Relaxed structures from a DFT study of interstitial H near the interface of ZrO2/SiO2 on Si(001)

They can include metastable forms and reference structures, such as a clean host or a free molecule. Learned potentials proposed many of the starting structures, and made any amorphous part.

A periodic cell (H5O130Si122Zr33, charge +1), relaxed in r2SCAN:
290
Lattice="10.8885 0 0 0 10.8885 0 1.0815 -0.3679 38.1182" pbc="T T T"
O 2.838 2.739 0.135
O 8.301 8.119 0.204
Si 4.024 3.856 0.295
Si 9.449 9.27 0.299
Si 1.585 1.732 0.427
Si 1.992 7.047 0.408
Si 4.084 9.386 0.438
Si 7.194 6.969 0.519
Si 7.503 1.799 0.586
Si 9.171 3.583 0.62
Si 2.814 0.057 1.636
Si 0.229 8.15 1.574
Si 8.47 0.026 1.745
Si 5.662 2.783 1.667
Si 3.023 5.464 1.744
Si 8.302 5.389 1.822
Si 5.619 8.197 1.761
Si 0.092 2.768 1.865
Si 4.254 1.39 3.001
Si 9.767 6.804 3.032
Si 1.513 9.545 3.027
Si 1.544 4.166 3.094
Si 7.013 9.582 3.074
Si 9.769 1.311 3.221
Si 6.91 4.113 3.178
Si 4.327 6.815 3.157
Si 5.611 0.042 4.415
Si 2.912 2.753 4.407
Si 2.896 8.205 4.417
Si 8.385 8.181 4.402
Si 0.24 -0.035 4.524
Si 8.33 2.725 4.471
Si 0.2 5.503 4.473
Si 5.633 5.479 4.561
Si 1.587 1.392 5.825
Si 6.957 1.386 5.817
Si 4.234 4.101 5.834
Si 9.711 4.114 5.812
Si 1.547 6.868 5.819
Si 7.036 6.854 5.841
Si 9.713 9.52 5.83
Si 4.262 9.565 5.8
Si 8.342 0.026 7.148
Si 2.928 0.041 7.205
Si 5.609 2.751 7.185
Si 11.081 2.752 7.17
Si 2.896 5.497 7.167
Si 8.372 5.476 7.208
Si 5.639 8.214 7.175
Si 11.072 8.186 7.206
Si 9.693 1.389 8.52
Si 1.545 4.145 8.524
Si 6.974 4.109 8.544
Si 4.266 6.841 8.536
Si 7.001 9.583 8.537
Si 4.278 1.409 8.582
Si 9.718 6.843 8.588
Si 1.541 9.561 8.553
Si 11.03 0.019 9.892
Si 5.669 0.052 9.917
Si 8.326 2.735 9.901
Si 2.906 2.814 9.901
Si 5.618 5.477 9.905
Si 11.091 5.476 9.919
Si 2.922 8.213 9.913
Si 8.342 8.235 9.923
Si 1.505 1.426 11.171
Si 9.688 4.113 11.225
Si 6.956 6.871 11.249
Si 7.002 1.383 11.341
Si 4.278 4.143 11.321
Si 1.552 6.857 11.28
Si 4.32 9.577 11.257
Si 9.672 9.593 11.34
Si 2.943 0.138 12.473
Si 8.359 5.531 12.547
Si 10.991 2.694 12.562
Si 11.076 8.224 12.643
Si 5.646 2.761 12.69
Si 2.925 5.545 12.671
Si 5.641 8.211 12.687
Si 8.3 0.018 12.797
Si 1.493 4.083 13.808
Si 1.625 9.668 13.812
Si 7.04 4.197 13.947
Si 4.253 1.371 14.012
Si 9.689 6.857 13.988
Si 9.68 1.407 14.122
Si 4.214 6.951 14.116
Si 6.954 9.51 14.219
Si 0.518 0.252 15.241
Si 2.601 2.571 15.173
Si 10.904 5.25 15.152
Si 5.866 5.745 15.257
Si 3.235 8.816 15.285
Si 5.055 10.439 15.308
Si 8.608 3.135 15.35
Si 8.175 7.863 15.525
O 1.553 1.43 15.71
O 9.8 4.185 15.807
O 6.975 6.794 15.904
H 0.806 5.906 16.219
O 3.029 3.373 16.52
O 5.234 4.999 16.556
O 11.156 10.301 16.635
H 5.336 -0.035 16.715
O 7.83 2.689 16.725
O 2.445 8.688 16.756
O 8.869 8.133 17.013
Si 1.269 9.447 17.597
Si 2.63 3.521 18.07
O 10.051 6.005 18.084
H 6.095 6.995 18.141
O 1.093 4.081 18.192
Si 5.268 4.994 18.164
Si 7.773 3.054 18.304
Si 9.776 7.593 18.252
O 11.191 8.371 18.339
O 6.581 4.13 18.616
O 9.278 3.568 18.703
O 3.82 4.464 18.701
O 5.469 6.538 18.719
O 2.003 10.393 18.693
O 2.768 2.074 18.77
Si 10.543 4.609 18.757
O 7.369 1.713 19.113
Si 2.124 0.85 19.588
O 8.957 7.809 19.679
O 0.618 1.338 19.976
O 6.708 10.151 20.059
Si 7.529 0.665 20.328
O 10.795 4.899 20.327
O 9.137 0.393 20.49
O 2.984 0.571 20.931
Si 10.437 1.086 21.13
Zr 5.98 8.731 21.236
Si 9.177 8.014 21.268
O 5.175 4.088 21.42
O 7.879 4.269 21.399
O 6.456 6.543 21.522
O 3.165 5.746 21.656
O 10.32 8.999 21.667
O 7.075 1.256 21.756
Si 6.492 4.941 21.788
Zr 9.823 4.507 21.929
O 4.157 8.182 21.919
O 10.132 2.45 22.018
O 9.315 6.617 22.132
O 7.821 8.568 22.115
O 2.74 3.119 22.193
Si 3.766 4.341 22.163
O 1.537 7.714 22.187
O 11.094 0.293 22.399
Si 2.992 7.166 22.401
O 5.42 10.218 22.604
Zr 3.179 1.029 22.849
Zr 0.691 9.232 23.193
O 11.337 4.848 23.299
O 2.609 9.948 23.387
O 6.482 5.004 23.497
Zr 7.682 6.831 23.524
Zr 6.564 0.819 23.616
O 4.907 1.939 23.665
O 3.839 4.593 23.814
O 1.642 1.773 23.905
Zr 10.469 1.514 24.065
O 8.438 1.986 24.101
O 8.849 4.975 24.104
O 3.344 7.167 24.072
O 5.885 7.59 24.127
Zr 4.457 9.182 24.175
Zr 1.888 3.787 24.285
O 11.546 7.797 24.762
O 10.652 10.564 24.832
Zr 10.489 6.008 24.914
O 8.871 7.568 24.927
Zr 5.015 5.876 24.984
O 6.267 10.069 24.961
Zr 7.597 3.591 25.08
O 3.777 0.333 25.227
O 11.001 3.094 25.361
O 1.443 5.44 25.646
O 6.605 1.598 25.677
O 5.666 3.998 25.761
Zr 4.613 2.176 26.02
O 2.77 3.018 26.009
Zr 2.194 7.306 26.105
O 3.753 8.723 26.105
O 6.848 6.123 26.206
O 3.868 5.995 26.583
O 8.624 9.729 26.671
O 9.823 5.973 26.77
Zr 8.333 7.574 26.94
Zr 10.537 10.4 26.92
Zr 6.787 10.578 26.863
O 1.51 0.764 26.992
O 8.039 3.658 26.986
O 1.293 9.081 27.008
Zr 3.051 10.406 27.026
O 9.971 1.448 27.13
Zr 0.968 2.707 27.266
O 4.808 0.658 27.521
O 6.512 8.69 27.679
Zr 6.525 4.816 27.881
O 5.058 3.288 28.133
O 1.966 6.866 28.188
O 9.961 7.908 28.213
O 7.365 1.016 28.327
O 10.424 3.9 28.351
O 2.337 3.693 28.458
Zr 8.927 2.427 28.557
Zr 3.328 5.45 28.619
O 7.979 6.129 28.625
O 5.246 6.212 28.936
Zr 9.936 5.823 28.951
O 2.816 9.635 29.021
O 10.637 10.316 29.023
Zr 0.852 8.488 29.154
Zr 5.689 1.728 29.351
O 0.893 1.847 29.511
O 7.294 3.415 29.515
Zr 5.808 8.186 29.545
O 5.488 10.404 29.855
O 3.767 1.449 30.003
O 11.111 6.891 30.273
Zr 2.366 2.889 30.384
O 9.261 1.846 30.464
O 2.984 5.027 30.517
O 7.409 8.109 30.564
Zr 3.658 10.295 30.678
Zr 10.903 0.452 30.781
O 9.539 4.65 30.911
O 4.438 8.373 31.033
O 0.932 9.339 31.062
O 5.829 2.509 31.389
Zr 7.907 3.224 31.574
O 1.975 0.855 31.767
O 1.048 3.681 31.81
Si 10.572 4.487 32.141
Si 7.715 8.36 32.137
O 7.08 4.928 32.249
O 3.489 3.314 32.278
O 2.426 7.173 32.44
O 9.182 7.814 32.401
Zr 11.181 7.863 32.372
O 9.869 0.06 32.471
O 7.46 9.914 32.475
Si 4.845 2.562 32.696
Zr 2.527 5.141 32.667
O 7.78 1.666 32.785
O 11.225 5.795 32.815
O 3.21 9.804 32.849
O 4.301 1.06 33.041
O 6.512 7.558 32.966
Si 8.388 0.212 33.11
Si 2.773 0.452 33.156
O 9.759 3.568 33.24
O 4.742 5.897 33.17
Zr 4.086 7.923 33.182
Si 6.389 5.903 33.305
O 5.457 3.279 34.025
O 11.195 8.719 34.15
O 1.95 0.751 34.476
O 2.422 5.186 34.62
O 8.232 0.04 34.727
O 7.203 5.791 34.706
Si 9.986 3.41 34.908
O 3.404 7.586 35.015
O 11.512 2.848 35.23
O 8.783 2.48 35.412
O 9.255 7.443 35.431
O 3.489 2.519 35.489
O 9.649 4.885 35.464
Si 1.962 1.925 35.617
Si 5.114 2.779 35.565
Si 10.74 8.129 35.585
O 6.195 1.55 35.714
Si 8.497 6.029 35.68
Si 2.424 6.431 35.661
Si 7.806 1.221 35.754
O 11.809 6.965 35.925
O 5.431 3.796 36.799
O 10.798 9.216 36.812
O 1.868 1.245 37.082
O 2.855 5.872 37.117
O 8.167 0.774 37.249
O 7.875 5.97 37.174
H 5.811 9.589 37.341
H 10.729 3.629 37.4
O 4.081 7.885 38.069

A periodic cell (H5O130Si122Zr33, charge +1), relaxed in r2SCAN:
290
Lattice="10.8885 0 0 0 10.8885 0 1.0815 -0.3679 38.1182" pbc="T T T"
O 2.859 2.721 0.143
O 8.322 8.101 0.216
Si 4.036 3.848 0.298
Si 9.461 9.261 0.301
Si 1.597 1.724 0.423
Si 2.002 7.033 0.401
Si 4.101 9.37 0.432
Si 7.206 6.958 0.521
Si 7.516 1.79 0.578
Si 9.187 3.57 0.618
Si 2.828 0.041 1.625
Si 0.245 8.137 1.569
Si 8.481 0.014 1.738
Si 5.678 2.771 1.664
Si 3.032 5.45 1.741
Si 8.315 5.372 1.818
Si 5.634 8.184 1.761
Si 0.107 2.753 1.865
Si 4.274 1.368 2.99
Si 9.787 6.783 3.022
Si 1.535 9.524 3.02
Si 1.563 4.146 3.09
Si 4.345 6.794 3.149
Si 7.032 9.563 3.068
Si 9.788 1.288 3.213
Si 6.93 4.091 3.176
Si 5.63 0.019 4.405
Si 2.933 2.728 4.396
Si 2.916 8.181 4.409
Si 8.405 8.158 4.391
Si 8.353 2.698 4.462
Si 0.219 5.479 4.464
Si 0.26 10.829 4.514
Si 5.65 5.457 4.554
Si 1.61 1.364 5.812
Si 6.984 1.354 5.805
Si 4.255 4.072 5.824
Si 9.736 4.083 5.8
Si 1.572 6.837 5.807
Si 7.06 6.827 5.829
Si 4.287 9.535 5.788
Si 9.738 9.49 5.819
Si 8.365 -0.011 7.139
Si 2.954 0.01 7.187
Si 0.217 2.72 7.158
Si 5.64 2.722 7.164
Si 8.396 5.442 7.19
Si 2.914 5.463 7.159
Si 0.209 8.152 7.189
Si 5.665 8.183 7.163
Si 9.72 1.352 8.504
Si 1.565 4.108 8.52
Si 7.003 4.074 8.527
Si 4.296 6.802 8.52
Si 1.572 9.522 8.53
Si 7.03 9.54 8.532
Si 4.317 1.373 8.553
Si 9.748 6.801 8.567
Si 5.697 0.019 9.899
Si 11.06 -0.026 9.864
Si 8.353 2.699 9.883
Si 2.955 2.776 9.869
Si 5.649 5.438 9.89
Si 11.104 5.436 9.916
Si 2.952 8.172 9.889
Si 8.372 8.173 9.909
Si 1.563 1.375 11.115
Si 9.695 4.073 11.229
Si 4.353 9.532 11.229
Si 7.032 1.351 11.321
Si 4.317 4.099 11.305
Si 1.586 6.814 11.257
Si 6.991 6.81 11.25
Si 9.71 9.531 11.304
Si 2.968 0.079 12.443
Si 11.067 2.651 12.486
Si 2.965 5.505 12.645
Si 8.348 5.457 12.598
Si 11.112 8.17 12.622
Si 8.336 -0.043 12.738
Si 5.677 2.72 12.689
Si 5.684 8.179 12.66
Si 1.535 4.036 13.772
Si 1.67 9.604 13.797
Si 4.285 1.305 13.973
Si 9.788 1.318 13.984
Si 9.73 6.804 13.97
Si 7.026 4.112 14.05
Si 4.253 6.922 14.078
Si 7.001 9.476 14.19
Si 2.635 2.506 15.119
Si 10.932 5.178 15.123
Si 0.566 0.182 15.222
Si 8.727 2.967 15.239
Si 5.868 5.768 15.307
Si 3.285 8.772 15.27
Si 5.101 10.396 15.286
Si 8.236 7.84 15.49
O 1.575 1.389 15.68
O 9.84 4.08 15.748
O 7.052 6.76 15.859
H 0.823 5.817 16.208
O 3.089 3.298 16.482
O 8.142 2.208 16.575
O 11.209 10.245 16.626
H 5.378 -0.062 16.688
O 5.122 5.381 16.735
O 2.505 8.648 16.746
O 8.91 8.108 16.98
Si 1.298 9.358 17.59
Si 2.559 3.358 18.007
O 6.479 3.555 18.031
O 9.993 5.919 18.035
Si 7.874 2.699 18.085
O 1.054 3.983 18.101
Si 5.249 4.559 18.082
Si 9.788 7.522 18.22
O 11.235 8.235 18.272
O 9.225 3.472 18.567
O 2.648 1.902 18.663
O 3.809 4.207 18.701
Si 10.494 4.509 18.68
O 1.97 10.253 18.761
H 6.486 6.322 18.904
O 7.445 1.5 19.047
O 5.923 5.632 19.289
Si 2.046 0.744 19.606
O 8.969 7.77 19.636
O 11.426 1.241 19.968
O 6.597 10.121 20.102
O 10.754 4.771 20.246
Si 7.497 0.578 20.363
O 9.085 0.267 20.548
O 2.917 0.586 20.952
Si 6.416 5.208 20.953
Si 10.361 1.038 21.143
O 7.843 4.536 21.06
Si 9.204 8.047 21.23
O 5.245 4.2 21.396
O 6.394 6.719 21.482
Zr 5.935 8.899 21.491
O 10.409 8.984 21.559
O 7.031 1.254 21.744
O 3.238 5.803 21.683
O 4.075 8.265 21.771
O 10.022 2.444 21.947
Zr 9.775 4.503 21.883
O 9.326 6.63 22.074
O 7.888 8.63 22.089
O 2.866 3.168 22.206
Si 3.868 4.416 22.221
O 1.512 7.69 22.246
O 10.994 0.297 22.44
Si 3.003 7.234 22.402
O 5.21 10.43 22.702
Zr 3.219 1.06 22.861
O 11.327 4.83 23.21
Zr 0.665 9.248 23.194
Zr 7.639 6.759 23.403
O 2.56 9.983 23.422
Zr 6.534 0.933 23.671
O 4.896 2.063 23.745
O 1.617 1.816 23.823
O 6.48 5.125 23.797
O 3.857 4.682 23.859
O 8.875 4.926 23.989
O 5.881 7.747 23.985
Zr 10.431 1.565 24.071
O 8.396 2.052 24.091
O 3.365 7.282 24.075
Zr 1.898 3.824 24.238
Zr 4.395 9.303 24.312
O 11.474 7.842 24.772
Zr 10.45 6.021 24.854
O 8.775 7.504 24.875
O 10.638 10.631 24.855
Zr 5.036 6.015 25.005
O 6.278 10.169 24.97
Zr 7.52 3.688 25.069
O 3.769 0.35 25.259
O 11.007 3.134 25.339
O 1.415 5.486 25.569
O 6.585 1.705 25.71
O 5.62 4.106 25.908
O 2.741 3.047 25.984
Zr 4.605 2.283 26.104
Zr 2.141 7.333 26.112
O 3.737 8.749 26.186
O 6.722 6.299 26.354
O 3.784 6.038 26.594
O 8.616 9.755 26.646
O 9.803 6.016 26.723
Zr 6.795 -0.25 26.885
Zr 8.31 7.602 26.903
Zr 10.516 10.445 26.924
O 1.498 0.814 27.019
O 8.016 3.762 26.984
O 1.276 9.135 27.017
O 9.95 1.501 27.128
Zr 3.032 10.46 27.079
Zr 0.949 2.759 27.247
O 4.803 0.705 27.548
O 6.495 8.789 27.714
Zr 6.486 4.871 27.912
O 5.018 3.31 28.188
O 1.873 6.879 28.18
O 9.954 7.946 28.195
O 7.362 1.067 28.341
O 10.418 3.953 28.335
O 2.322 3.736 28.442
Zr 8.905 2.506 28.543
Zr 3.288 5.508 28.609
O 7.985 6.17 28.635
Zr 9.932 5.881 28.93
O 5.202 6.269 28.964
O 2.802 9.655 29.045
O 10.61 10.36 29.031
Zr 11.707 8.537 29.161
Zr 5.677 1.752 29.384
O 0.88 1.895 29.519
O 7.273 3.459 29.529
Zr 5.792 8.234 29.556
O 5.472 10.453 29.893
O 3.744 1.478 30.017
O 11.075 6.95 30.288
Zr 2.355 2.935 30.376
O 9.245 1.896 30.451
O 2.938 5.071 30.514
O 7.392 8.135 30.577
Zr 3.636 10.332 30.705
Zr 10.884 0.504 30.779
O 9.533 4.682 30.911
O 4.431 8.419 31.059
O 0.915 9.386 31.07
O 5.82 2.536 31.405
Zr 7.902 3.263 31.573
O 1.958 0.889 31.78
O 1.04 3.706 31.82
Si 10.564 4.518 32.14
Si 7.7 8.398 32.146
O 3.485 3.359 32.273
O 7.071 4.966 32.254
O 2.414 7.212 32.447
O 9.167 7.86 32.422
Zr 11.165 7.901 32.368
O 9.856 0.1 32.47
O 7.442 9.955 32.471
Si 4.83 2.598 32.704
Zr 2.512 5.178 32.659
O 7.774 1.707 32.793
O 11.215 5.829 32.812
O 3.194 9.838 32.87
O 6.502 7.597 32.985
Si 8.375 0.248 33.105
O 4.278 1.101 33.056
Si 2.753 0.486 33.167
O 9.754 3.599 33.245
O 4.733 5.932 33.174
Zr 4.074 7.956 33.191
Si 6.379 5.939 33.309
O 5.444 3.309 34.035
O 11.193 8.739 34.161
O 1.932 0.778 34.49
O 2.411 5.202 34.616
O 8.223 0.063 34.723
O 7.194 5.817 34.712
Si 9.98 3.434 34.908
O 3.395 7.604 35.028
O 11.504 2.874 35.245
O 8.781 2.501 35.421
O 9.248 7.463 35.444
O 3.482 2.543 35.505
O 9.644 4.906 35.472
Si 1.954 1.951 35.626
Si 5.109 2.799 35.569
Si 10.738 8.141 35.588
O 6.19 1.57 35.719
Si 8.49 6.048 35.68
Si 2.416 6.442 35.659
Si 7.802 1.241 35.751
O 11.803 6.975 35.938
O 5.433 3.808 36.809
O 10.799 9.224 36.821
O 1.866 1.26 37.088
O 2.851 5.867 37.112
O 8.167 0.778 37.243
O 7.871 5.975 37.178
H 5.832 9.57 37.337
H 10.749 3.623 37.404
O 4.102 7.864 38.069

A periodic cell (H5O130Si122Zr33, charge +1), relaxed in r2SCAN:
290
Lattice="10.8885 0 0 0 10.8885 0 1.0815 -0.3679 38.1182" pbc="T T T"
O 2.846 2.747 0.139
O 8.307 8.127 0.205
Si 4.028 3.868 0.297
Si 9.449 9.283 0.297
Si 1.588 1.747 0.426
Si 1.99 7.056 0.407
Si 4.085 9.394 0.427
Si 7.192 6.984 0.514
Si 7.504 1.812 0.588
Si 9.172 3.592 0.618
Si 2.814 0.064 1.624
Si 0.229 8.158 1.568
Si 8.469 0.034 1.739
Si 5.663 2.792 1.665
Si 3.022 5.471 1.74
Si 8.298 5.397 1.812
Si 5.618 8.208 1.753
Si 0.093 2.776 1.861
Si 4.256 1.391 2.988
Si 9.768 6.807 3.018
Si 1.517 9.548 3.015
Si 1.546 4.17 3.085
Si 4.33 6.819 3.145
Si 7.015 9.586 3.063
Si 9.773 1.313 3.21
Si 6.912 4.118 3.172
Si 5.61 0.041 4.399
Si 2.912 2.751 4.391
Si 2.897 8.204 4.402
Si 8.384 8.18 4.386
Si 0.241 -0.036 4.51
Si 8.333 2.722 4.455
Si 0.199 5.502 4.457
Si 5.631 5.481 4.549
Si 1.588 1.388 5.806
Si 6.962 1.38 5.796
Si 4.232 4.097 5.815
Si 9.714 4.107 5.793
Si 1.549 6.862 5.798
Si 7.038 6.852 5.822
Si 9.714 9.515 5.81
Si 4.265 9.559 5.781
Si 8.34 0.013 7.129
Si 11.081 2.743 7.149
Si 2.889 5.487 7.149
Si 2.93 0.033 7.178
Si 5.615 2.746 7.153
Si 8.372 5.466 7.181
Si 5.64 8.206 7.155
Si 11.072 8.175 7.178
Si 4.29 1.398 8.541
Si 9.693 1.377 8.493
Si 1.539 4.132 8.508
Si 6.974 4.1 8.514
Si 4.269 6.826 8.509
Si 1.544 9.546 8.517
Si 7.003 9.565 8.52
Si 9.721 6.826 8.555
Si 5.667 0.042 9.885
Si 11.03 -0.004 9.85
Si 8.321 2.723 9.868
Si 2.927 2.801 9.856
Si 5.621 5.462 9.879
Si 11.074 5.46 9.901
Si 2.922 8.196 9.875
Si 8.343 8.198 9.895
Si 1.532 1.399 11.097
Si 9.657 4.101 11.21
Si 1.554 6.837 11.239
Si 6.96 6.838 11.236
Si 4.322 9.557 11.214
Si 6.999 1.376 11.305
Si 4.287 4.123 11.292
Si 9.678 9.555 11.291
Si 2.935 0.104 12.426
Si 11.027 2.674 12.457
Si 2.931 5.531 12.627
Si 8.314 5.484 12.584
Si 5.647 8.203 12.644
Si 11.078 8.188 12.604
Si 8.298 -0.019 12.72
Si 5.646 2.744 12.674
Si 1.492 4.06 13.739
Si 1.634 9.624 13.772
Si 4.25 1.331 13.956
Si 9.749 1.346 13.959
Si 6.984 4.148 14.033
Si 9.695 6.831 13.96
Si 4.22 6.943 14.062
Si 6.962 9.501 14.172
Si 2.585 2.528 15.084
Si 10.9 5.201 15.105
Si 0.522 0.2 15.189
Si 8.692 3.006 15.202
Si 3.248 8.793 15.245
Si 5.817 5.786 15.313
Si 5.061 10.42 15.268
Si 8.189 7.865 15.474
O 1.534 1.402 15.643
O 9.808 4.105 15.745
O 7.017 6.778 15.821
H 0.801 5.831 16.188
O 3 3.334 16.442
O 8.101 2.246 16.54
O 11.165 10.271 16.599
H 5.337 -0.041 16.671
O 5.052 5.388 16.706
O 2.462 8.67 16.72
O 8.865 8.151 16.961
Si 1.256 9.382 17.558
Si 7.738 2.73 18.019
Si 2.496 3.391 17.971
O 6.339 3.542 18.01
O 9.962 5.964 18.01
O 0.949 3.955 18.068
Si 5.183 4.676 18.128
Si 9.739 7.565 18.197
O 11.191 8.269 18.251
O 2.604 1.93 18.628
O 9.034 3.6 18.589
Si 10.421 4.54 18.631
O 3.697 4.269 18.66
O 1.93 10.275 18.732
O 7.438 1.514 19.009
O 5.798 5.649 19.287
Si 2.026 0.766 19.57
O 8.959 7.812 19.634
H 8.156 4.247 19.939
O 11.419 1.267 19.982
O 6.62 10.13 20.058
O 10.659 4.757 20.213
Si 7.497 0.596 20.325
O 9.083 0.294 20.55
O 7.798 4.54 20.809
Si 6.288 5.263 20.769
O 2.917 0.584 20.909
Si 10.361 1.055 21.157
Si 9.176 8.028 21.228
Zr 5.961 8.839 21.377
O 5.323 4.173 21.489
O 6.41 6.661 21.546
O 10.385 8.936 21.621
O 7.025 1.29 21.699
O 3.289 5.76 21.743
O 4.124 8.235 21.938
O 10.041 2.472 21.961
Zr 9.916 4.53 21.972
O 9.264 6.581 22.032
O 7.858 8.618 22.088
O 2.896 3.142 22.229
Si 3.926 4.368 22.267
O 1.538 7.649 22.265
O 10.985 0.286 22.445
Si 3.02 7.176 22.469
O 5.318 10.344 22.65
Zr 3.199 1.014 22.822
O 11.431 4.887 23.192
Zr 0.676 9.21 23.214
Zr 7.627 6.706 23.431
O 2.568 9.954 23.373
Zr 6.601 0.875 23.617
O 4.92 1.982 23.703
O 1.634 1.796 23.825
O 3.909 4.597 23.917
O 6.541 5.05 23.895
O 8.938 4.878 23.966
Zr 10.458 1.516 24.113
O 8.444 1.989 24.084
O 3.37 7.205 24.133
O 5.908 7.656 24.1
Zr 4.433 9.226 24.245
Zr 1.927 3.799 24.271
O 11.495 7.805 24.797
Zr 10.469 5.998 24.914
O 8.791 7.46 24.891
O 10.678 10.575 24.865
O 6.269 10.154 24.963
Zr 7.557 3.624 25.132
Zr 5.073 5.947 25.082
O 3.751 0.31 25.182
O 11.021 3.138 25.331
O 1.437 5.455 25.604
O 6.629 1.682 25.651
Zr 4.591 2.199 25.869
O 2.757 3.019 26.003
O 5.638 4.024 26.008
Zr 2.185 7.308 26.152
O 3.762 8.754 26.157
O 6.749 6.273 26.422
O 3.816 6.02 26.635
O 8.621 9.765 26.632
O 9.807 5.983 26.756
Zr 6.816 -0.241 26.874
Zr 8.323 7.603 26.925
Zr 10.539 10.406 26.947
O 1.499 0.794 26.994
O 8.042 3.75 27.028
O 1.318 9.123 27.018
O 9.953 1.473 27.111
Zr 3.053 10.461 27.052
Zr 0.963 2.744 27.275
O 4.765 0.846 27.474
O 6.516 8.81 27.7
Zr 6.535 4.903 28.013
O 1.938 6.867 28.206
O 10.006 7.96 28.154
O 7.315 1.114 28.321
O 10.422 3.928 28.346
O 4.95 3.62 28.525
O 2.29 3.747 28.456
Zr 8.93 2.47 28.56
Zr 3.394 5.457 28.652
O 8.038 6.202 28.69
Zr 9.975 5.868 28.944
O 5.249 6.363 28.997
O 2.834 9.677 29.025
O 10.639 10.348 29.038
Zr 0.876 8.52 29.156
Zr 5.644 1.856 29.373
O 0.889 1.882 29.512
O 7.335 3.464 29.552
Zr 5.805 8.313 29.566
O 5.452 10.497 29.839
O 3.743 1.504 30.022
O 11.09 6.96 30.288
Zr 2.35 2.953 30.382
O 9.265 1.865 30.465
O 2.906 5.094 30.532
O 7.42 8.205 30.564
Zr 3.634 10.359 30.704
Zr 10.908 0.49 30.789
O 9.571 4.674 30.918
O 4.452 8.474 31.081
O 0.971 9.384 31.064
O 5.857 2.515 31.415
Zr 7.937 3.256 31.595
O 1.969 0.898 31.782
O 1.059 3.692 31.859
Si 7.723 8.41 32.141
O 3.522 3.38 32.25
Si 10.589 4.523 32.159
O 7.079 4.957 32.246
O 9.189 7.862 32.407
Zr 11.189 7.911 32.37
O 9.881 0.078 32.478
O 2.435 7.222 32.453
O 7.459 9.958 32.504
Si 4.85 2.602 32.701
Zr 2.541 5.187 32.675
O 7.814 1.707 32.816
O 11.24 5.84 32.814
O 3.194 9.851 32.887
O 6.521 7.594 32.958
Si 8.405 0.244 33.127
O 4.282 1.112 33.055
Si 2.758 0.497 33.176
O 4.744 5.943 33.172
Zr 4.088 7.976 33.2
O 9.758 3.618 33.258
Si 6.392 5.943 33.296
O 5.456 3.316 34.034
O 11.2 8.754 34.157
O 1.928 0.799 34.489
O 2.423 5.215 34.629
O 8.256 0.071 34.745
O 7.206 5.827 34.699
Si 9.984 3.452 34.924
O 3.406 7.616 35.034
O 11.51 2.896 35.25
O 8.785 2.519 35.434
O 9.252 7.481 35.434
O 3.488 2.553 35.499
O 9.649 4.926 35.481
Si 1.957 1.969 35.629
Si 5.116 2.807 35.569
Si 10.741 8.16 35.586
O 6.198 1.576 35.712
Si 8.492 6.067 35.678
Si 2.422 6.459 35.667
Si 7.81 1.253 35.759
O 11.808 6.995 35.934
O 5.436 3.817 36.806
O 10.797 9.243 36.817
O 1.863 1.276 37.087
O 2.846 5.883 37.121
O 7.86 6.002 37.168
O 8.161 0.794 37.254
H 5.811 9.595 37.33
H 10.732 3.638 37.401
O 4.082 7.89 38.068
